formula & space group & system & method & remark & E_form [eV per atom] \\
\hline
tetragonal RuPtNi2Al2 & P4mm & - & r2SCAN+rVV10 & - & -0.42 \\
Cd5Sn3S8 & Pmm2 & - & r²SCAN & - & -0.58 \\
monoclinic Bi4Sb2SeTe8 & Cm & sheet, 1L & BEEF-vdW & doubtful: it includes the strain energy of another functional's geometry & -0.16 \\
rhombohedral CaAu2Al & R-3m & - & r2SCAN+D3(BJ)-ATM & - & -0.67 \\
monoclinic IrRu3Pt2Ni2Si8 & Cm & - & PBEsol & - & -0.59 \\
monoclinic LiRuO3 & C2/m & - & r²SCAN & - & -1.37 \\
trigonal WMoS2Te2 & P-3m1 & - & SevenNet-l3i5 (machine-learned potential) & doubtful: it includes the strain energy of another functional's geometry & -0.48 \\
rhombohedral BaSrTlInI6 & R3 & - & SevenNet-l3i5 (machine-learned potential) & - & -1.39 \\
orthorhombic TaTe2Se2 & Pma2 & - & r²SCAN & - & -0.42 \\
Cu4Mg2SiGeSe4S4 & Amm2 & - & HSE06 & - & -0.72 \\
monoclinic Cd2Zn4STe4Se & Cm & - & r²SCAN & - & -0.62 \\
Mn5Ga6 & Immm & - & BEEF-vdW & doubtful: it includes the strain energy of another functional's geometry & -0.10 \\